First-principles data

Crystal & Case & Method & Remark & Initial-state Zn 1s core-level binding energy shift relative to the Zn average in the defect-free film [eV] & Initial-state Zn 1s core-level shift (CLS) from the same atom's binding energy in the pristine structure [eV] \\
\hline
amorphous Ga-Zn oxide (Ga:Zn = 1:2) & Zn atom (bonded to 4 O; 3.41 Å from the defect) at an O vacancy holding two H (charge 0; as two H on metals; the missing O was bonded to 1 Ga and 3 Zn; nearest metals Zn at 1.6 Å, Ga at 1.9 Å, Zn at 1.9 Å, Zn at 3.0 Å and Zn at 3.2 Å) & r²SCAN & not checked against measurements; a learned potential made the glass; with the core hole its sign may differ & 0.09 & -0.06 \\
amorphous InGaZnO4 & Zn atom (neighbours O at 2.09, 2.11, 2.11 and 2.28 Å; H at 1.61 Å; nearest metal Zn at 2.75 Å; 1.61 Å from the defect) at interstitial H (charge -1; as H on metal; nearest metals Zn at 1.6 Å, Zn at 1.8 Å, In at 2.7 Å, In at 2.7 Å and Zn at 3.2 Å) & r²SCAN & not checked against measurements; a learned potential made the glass; usually not the lowest form at this charge; includes a lasting rearrangement of the glass; without the cell's charged background, about 0.2 eV higher per unit of positive charge; with the core hole its sign may differ & 0.53 & 0.26 \\
amorphous oxide with a metal composition of In:Ga:Zn = 10:1:1 & Zn atom (bonded to 4 O; 3.66 Å from the defect) at interstitial H (charge +1; as a hydroxyl; nearest metals Zn at 2.2 Å, In at 2.5 Å, In at 2.6 Å, In at 2.7 Å and In at 2.9 Å) & r²SCAN & not checked against measurements; a learned potential made the glass; without the cell's charged background, about 0.2 eV higher per unit of positive charge; with the core hole its sign may differ & 0.10 & 0.05 \\
amorphous oxide with a metal composition of In:Ga:Zn = 1:2:1 & Zn atom (bonded to 3 O and 1 H; to 4 O without the defect; 1.71 Å from the defect) at an O vacancy holding two H (charge +2; as one H on metal and a hydroxyl; the missing O was bonded to 1 Ga and 3 Zn; nearest metals Zn at 1.8 Å, Zn at 1.9 Å, Zn at 2.1 Å, Ga at 2.4 Å and In at 3.4 Å) & r²SCAN & not checked against measurements; a learned potential made the glass; without the cell's charged background, about 0.2 eV higher per unit of positive charge; with the core hole its sign may differ & 0.42 & 0.64 \\
amorphous Ga-Zn-O with Ga:Zn = 1:1 & Zn atom (bonded to 3 O and 1 H; to 4 O without the defect; 1.70 Å from the defect) at an O vacancy holding one H (charge -1; as H on metal; the missing O was bonded to 2 Ga and 2 Zn; nearest metals Zn at 1.9 Å, Ga at 2.1 Å, Ga at 2.1 Å, Zn at 2.2 Å and Zn at 3.2 Å) & r²SCAN & not checked against measurements; a learned potential made the glass; metals trap two of the electrons, and in HSE06 such forms are almost never as stable as charge +1; without the cell's charged background, about 0.2 eV higher per unit of positive charge; with the core hole its sign may differ & 0.61 & 0.31 \\
amorphous oxide with a metal composition of In:Ga:Zn = 1:3:6 & Zn atom (bonded to 3 O; to 4 O without the defect; 1.78 Å from the defect) at an O vacancy (charge 0; the missing O was bonded to 1 In, 2 Ga and 1 Zn; nearest metals Ga at 1.6 Å, Ga at 1.7 Å, Zn at 1.8 Å, In at 2.8 Å and Ga at 3.2 Å) & r²SCAN & not checked against measurements; a learned potential made the glass; with the core hole its sign may differ & 0.81 & 0.69 \\
amorphous In-Ga-Zn oxide (In:Ga:Zn = 3:1:2) & Zn atom (neighbours O at 1.92, 1.93, 2.01 and 2.07 Å; nearest metal Ga at 3.07 Å; 2.28 Å from the defect) at interstitial H (charge +1; as a hydroxyl; nearest metals Zn at 2.3 Å, Ga at 2.4 Å, Zn at 2.7 Å, In at 2.8 Å and Ga at 2.9 Å) & r²SCAN & not checked against measurements; a learned potential made the glass; without the cell's charged background, about 0.2 eV higher per unit of positive charge; with the core hole its sign may differ & 0.43 & 0.46 \\
amorphous oxide with a metal composition of In:Ga:Zn = 1:3:2 & Zn atom (bonded to 4 O; 3.88 Å from the defect) at interstitial H (charge -1; as a hydroxyl; nearest metals Zn at 2.5 Å, In at 2.7 Å, Ga at 2.8 Å, In at 2.8 Å and In at 3.0 Å) & r²SCAN & not checked against measurements; a learned potential made the glass; metals trap two of the electrons, and in HSE06 such forms are almost never as stable as charge +1; includes a lasting rearrangement of the glass; without the cell's charged background, about 0.2 eV higher per unit of positive charge; with the core hole its sign may differ & 0.47 & -0.04 \\
amorphous In-Ga-Zn oxide (In:Ga:Zn = 4:2:3) & Zn atom (bonded to 4 O; 3.17 Å from the defect) at interstitial H (charge +1; as a hydroxyl; nearest metals Zn at 2.4 Å, In at 2.5 Å, Zn at 2.6 Å, In at 2.7 Å and Ga at 3.0 Å) & r²SCAN & not checked against measurements; a learned potential made the glass; without the cell's charged background, about 0.2 eV higher per unit of positive charge; with the core hole its sign may differ & -0.29 & 0.18 \\
amorphous In-Zn-O with In:Zn = 1:1 & Zn atom (bonded to 4 O; 2.96 Å from the defect) at interstitial H (charge -1; as H on metal; nearest metals In at 1.8 Å, Zn at 2.3 Å, Zn at 2.7 Å, Zn at 2.9 Å and Zn at 3.0 Å) & r²SCAN & not checked against measurements; a learned potential made the glass; usually not the lowest form at this charge; includes a lasting rearrangement of the glass; without the cell's charged background, about 0.2 eV higher per unit of positive charge; with the core hole its sign may differ & -0.05 & -0.04 \\
amorphous In-Ga-Zn oxide (In:Ga:Zn = 1:1:4) & Zn atom (bonded to 4 O; 2.62 Å from the defect) at interstitial H (charge -1; as H on metal; nearest metals In at 1.8 Å, Ga at 2.4 Å, Zn at 2.6 Å, Zn at 2.7 Å and Ga at 3.3 Å) & r²SCAN & not checked against measurements; a learned potential made the glass; usually not the lowest form at this charge; without the cell's charged background, about 0.2 eV higher per unit of positive charge; with the core hole its sign may differ & -0.34 & -0.19 \\
amorphous oxide with a metal composition of In:Ga:Zn = 3:1:1 & Zn atom (bonded to 3 O; to 4 O without the defect; 2.63 Å from the defect) at an O vacancy holding one H (charge +1; as H on metal; the missing O was bonded to 2 In and 2 Zn; nearest metals Zn at 2.0 Å, In at 2.1 Å, In at 2.4 Å, Zn at 2.6 Å and Zn at 3.1 Å) & r²SCAN & not checked against measurements; a learned potential made the glass; without the cell's charged background, about 0.2 eV higher per unit of positive charge; with the core hole its sign may differ & 0.75 & 0.82 \\
amorphous oxide with a metal composition of In:Ga:Zn = 1:1:2 & Zn atom (bonded to 4 O; 2.47 Å from the defect) at interstitial H (charge +1; as a hydroxyl; nearest metals Zn at 2.2 Å, Zn at 2.5 Å, Zn at 2.5 Å, In at 2.7 Å and Zn at 3.1 Å) & r²SCAN & not checked against measurements; a learned potential made the glass; without the cell's charged background, about 0.2 eV higher per unit of positive charge; with the core hole its sign may differ & 0.07 & 0.40 \\
amorphous In-Zn-O with In:Zn = 1:5 & Zn atom (with a share of the trapped electrons; neighbours O at 1.97, 1.99 and 2.00 Å; nearest metal Zn at 2.61 Å; 2.11 Å from the defect) at an O vacancy (charge 0; the missing O was bonded to 4 Zn; nearest metals Zn at 1.4 Å, Zn at 1.7 Å, Zn at 2.1 Å, Zn at 2.5 Å and Zn at 3.6 Å) & r²SCAN & not checked against measurements; a learned potential made the glass; with the core hole its sign may differ & 0.81 & 0.73 \\
amorphous In-Ga-Zn oxide (In:Ga:Zn = 2:1:1) & Zn atom (bonded to 4 O; 3.21 Å from the defect) at an O vacancy (charge 0; the missing O was bonded to 1 In and 2 Ga; nearest metals In at 1.5 Å, Ga at 1.7 Å, Ga at 2.8 Å, Zn at 3.2 Å and Zn at 3.3 Å) & r²SCAN & not checked against measurements; a learned potential made the glass; with the core hole its sign may differ & -0.25 & -0.02 \\
amorphous Ga-Zn oxide (Ga:Zn = 2:1) & Zn atom (bonded to 4 O; 2.86 Å from the defect) at an O vacancy (charge +2; the missing O was bonded to 1 Ga and 2 Zn; nearest metals Ga at 1.9 Å, Zn at 2.9 Å, Ga at 2.9 Å, Zn at 3.0 Å and Zn at 3.1 Å) & r²SCAN & not checked against measurements; a learned potential made the glass; without the cell's charged background, about 0.2 eV higher per unit of positive charge; with the core hole its sign may differ & 0.25 & 0.33 \\
amorphous In-Ga-Zn oxide (In:Ga:Zn = 5:1:6) & Zn atom (bonded to 4 O; 3.05 Å from the defect) at interstitial H (charge +1; as a hydroxyl; nearest metals Zn at 2.5 Å, In at 2.5 Å, Ga at 2.6 Å, Zn at 2.7 Å and Zn at 3.0 Å) & r²SCAN & not checked against measurements; a learned potential made the glass; includes a lasting rearrangement of the glass; without the cell's charged background, about 0.2 eV higher per unit of positive charge; with the core hole its sign may differ & 0.00 & 0.09 \\
amorphous In-Zn-O with In:Zn = 1:3 & Zn atom (bonded to 4 O; 2.24 Å from the defect) at an O vacancy (charge 0; the missing O was bonded to 1 In and 3 Zn; nearest metals Zn at 1.7 Å, In at 1.9 Å, Zn at 1.9 Å, Zn at 2.2 Å and Zn at 3.0 Å) & r²SCAN & not checked against measurements; a learned potential made the glass; it may ionize in a larger cell; with the core hole its sign may differ & 0.14 & -0.16 \\
amorphous In-Zn oxide (In:Zn = 1:2) & Zn atom (bonded to 3 O; to 4 O without the defect; 3.93 Å from the defect) at interstitial H (charge -1; as a hydroxyl; nearest metals Zn at 2.4 Å, In at 2.4 Å, In at 2.8 Å, Zn at 3.0 Å and In at 3.0 Å) & r²SCAN & not checked against measurements; a learned potential made the glass; it may ionize in a larger cell; metals trap two of the electrons, and in HSE06 such forms are almost never as stable as charge +1; without the cell's charged background, about 0.2 eV higher per unit of positive charge; with the core hole its sign may differ & 0.35 & 0.86 \\
amorphous Ga-Zn oxide (Ga:Zn = 1:5) & Zn atom (bonded to 4 O; 2.66 Å from the defect) at interstitial H (charge +1; as a hydroxyl; nearest metals Zn at 2.6 Å, Zn at 2.7 Å, Zn at 2.8 Å, Zn at 3.0 Å and Zn at 3.0 Å) & r²SCAN & not checked against measurements; a learned potential made the glass; includes a lasting rearrangement of the glass; without the cell's charged background, about 0.2 eV higher per unit of positive charge; with the core hole its sign may differ & -0.55 & 0.05 \\
amorphous oxide with a metal composition of In:Ga:Zn = 2:1:2 & Zn atom (bonded to 4 O; 3.10 Å from the defect) at an O vacancy holding one H (charge +1; as H on metal; the missing O was bonded to 2 In and 2 Zn; nearest metals In at 2.1 Å, In at 2.3 Å, Zn at 2.5 Å, Zn at 3.1 Å and In at 3.7 Å) & r²SCAN & not checked against measurements; a learned potential made the glass; without the cell's charged background, about 0.2 eV higher per unit of positive charge; with the core hole its sign may differ & 0.02 & 0.16 \\